Calculated properties

* HfIrCu (#63): r2SCAN electrons per atom (filled shells, Hf 5d) 3.0, band centre from the Fermi level (filled shells, Hf 5d) -2.84 eV, electrons per atom (filled shells, Ir 5d) 8.1, band centre from the Fermi level (filled shells, Ir 5d) -3.04 eV, electrons per atom (filled shells, Cu 3d) 9.7, band centre from the Fermi level (filled shells, Cu 3d) -3.01 eV
* Ca$_{2}$ScGaTe$_{5}$ (#36): r2SCAN+rVV10 electrons per atom (filled shells, Sc 3d) 1.7, band centre from the valence band top (filled shells, Sc 3d) -2.13 eV, electrons per atom (filled shells, Ga 4s) 1.1, band centre from the valence band top (filled shells, Ga 4s) -7.29 eV, electrons per atom (filled shells, Ga 4p) 2.0, electrons per atom (filled shells, Te 5s) 1.8
* C11H9N5OS (P-1): r2SCAN+rVV10 electrons per atom (filled shells, N 2p) 3.2, band centre from the valence band top (filled shells, N 2p) -5.34 eV, electrons per atom (filled shells, S 3p) 4.3, band centre from the valence band top (filled shells, S 3p) -1.33 eV
* CuPu$_{3}$S$_{6}$ (#36): r2SCAN electrons per atom (filled shells, Cu 3d) 9.6, band centre from the Fermi level (filled shells, Cu 3d) -2.14 eV, electrons per atom (filled shells, Pu 6d) 2.2, electrons per atom (filled shells, Pu 5f) 5.1, band centre from the Fermi level (filled shells, Pu 5f) -1.56 eV, electrons per atom (filled shells, S 3p) 4.5